First-principles data

Calculations on the (110) surface of KNaLa2TiVO8 (space group P4mm) with r²SCAN yield a surface energy of 0.97 J/m2.

With r²SCAN, we obtain for the (203) facet of NiPd3 (space group P4/nmm) a surface energy of 1.79 J/m2.